{"compound": "AuAl", "space_group": "Pnma", "system": "(210) surface", "method": "r2SCAN", "surface energy [J m-2]": 1.1}
{"compound": "Os2Ge3", "space_group": "P-4c2, no. 116", "system": "(111) face", "method": "r2SCAN", "remark": "may be polar", "surface energy [J m-2]": 2.0}
{"compound": "half-Heusler LiCdP", "system": "(331) face", "method": "r2SCAN", "surface energy [J m-2]": 0.7}
{"compound": "Hf6NiAl2", "space_group": "Ama2", "system": "(231) surface, no spin", "method": "r2SCAN", "surface energy [J m-2]": 2.0}
{"compound": "Ag2PbP2O7", "space_group": "P-1", "system": "(-111) surface", "method": "r2SCAN", "surface energy [J m-2]": 0.4}
{"compound": "GeI2Cl2", "space_group": "C2/c", "system": "(201) surface", "method": "r2SCAN+rVV10", "surface energy [J m-2]": 0.1}
{"compound": "Na2Ti4O9", "space_group": "C2/m, no. 12", "system": "(100) face", "method": "r2SCAN+U", "surface energy [J m-2]": 0.3}
{"compound": "Y3Ag", "space_group": "Pnma, no. 62", "system": "(121) face", "method": "r2SCAN", "surface energy [J m-2]": 1.2}
{"compound": "beta-Nb2N", "space_group": "P-31m, no. 162", "system": "(10-11) face", "method": "r2SCAN", "surface energy [J m-2]": 2.8}
{"compound": "BaZnPF", "space_group": "P4/nmm, no. 129", "system": "(101) face", "method": "r2SCAN", "surface energy [J m-2]": 0.6}
{"compound": "BaSrMgAs2", "space_group": "Cmc21", "system": "(150) surface", "method": "r2SCAN+rVV10", "surface energy [J m-2]": 0.8}
{"compound": "Nd3Th8", "space_group": "R-3m, no. 166", "system": "(01-18) face", "method": "r2SCAN", "surface energy [J m-2]": 1.1}
{"compound": "ThFe4Co", "space_group": "P-6m2, no. 187", "system": "(21-30) face", "method": "r2SCAN", "surface energy [J m-2]": 2.0}
{"compound": "Pt3Ge", "space_group": "I4/mcm, no. 140", "system": "(211) face", "method": "r2SCAN", "surface energy [J m-2]": 1.5}
{"compound": "Lu2Mo4O15", "space_group": "P21/c, no. 14", "system": "(100) face", "method": "r2SCAN", "remark": "may be polar", "surface energy [J m-2]": 0.8}
{"compound": "Dy4CoAl", "space_group": "F-43m", "system": "(331) surface", "method": "r2SCAN", "surface energy [J m-2]": 1.3}
{"compound": "BaSiTeO6", "space_group": "P312, no. 149", "system": "(2-1-12) face", "method": "r2SCAN+rVV10", "surface energy [J m-2]": 1.0}
{"compound": "WCo7", "space_group": "P-6m2", "system": "(20-21) surface", "method": "r2SCAN", "surface energy [J m-2]": 2.6}
{"compound": "PbGa2O4", "space_group": "Ama2, no. 40", "system": "(100) face", "method": "r2SCAN", "surface energy [J m-2]": 0.8}
{"compound": "Fe6Al2B", "space_group": "Fm-3m", "system": "(100) surface", "method": "r2SCAN", "surface energy [J m-2]": 2.0}
{"compound": "MgMoO4", "space_group": "P-1, no. 2", "system": "(010) face", "method": "r2SCAN", "surface energy [J m-2]": 0.6}
{"compound": "Ba2H3I", "space_group": "P-3m1, no. 164", "system": "(0001) face", "method": "r2SCAN+rVV10", "surface energy [J m-2]": 0.5}
{"compound": "monoclinic double perovskite Sr2CrSbO6", "space_group": "C2/m, no. 12", "system": "(31-2) face", "method": "r2SCAN+U", "surface energy [J m-2]": 1.5}
{"compound": "NaCuSe2", "space_group": "Cccm, no. 66", "system": "(010) face", "method": "r2SCAN", "surface energy [J m-2]": 0.2}
{"compound": "Li2SbSe3", "space_group": "P-1, no. 2", "system": "(100) face", "method": "r2SCAN", "surface energy [J m-2]": 0.2}
{"compound": "Li2BeI4", "space_group": "I-42m", "system": "(211) surface", "method": "r2SCAN+rVV10", "surface energy [J m-2]": 0.2}
{"compound": "RbInBr2", "space_group": "R-3m", "system": "(10-14) surface", "method": "r2SCAN+rVV10", "surface energy [J m-2]": 0.1}
{"compound": "Fe2TiSi", "space_group": "Fm-3m, no. 225", "system": "(311) face, ISPIN = 1", "method": "r2SCAN", "surface energy [J m-2]": 3.7}
{"compound": "YTh2Si2", "space_group": "P4/mbm", "system": "(201) surface", "method": "r2SCAN", "surface energy [J m-2]": 1.3}
{"compound": "Ca4Ti4O11", "space_group": "P1, no. 1", "system": "(11-2) face", "method": "r2SCAN", "surface energy [J m-2]": 1.2}
{"compound": "GeSi7", "space_group": "P-43m", "system": "(211) surface", "method": "r2SCAN+rVV10", "surface energy [J m-2]": 1.7}
{"compound": "MgOsO4", "space_group": "Cmmm, no. 65", "system": "(201) face", "method": "r2SCAN", "remark": "may be polar", "surface energy [J m-2]": 1.1}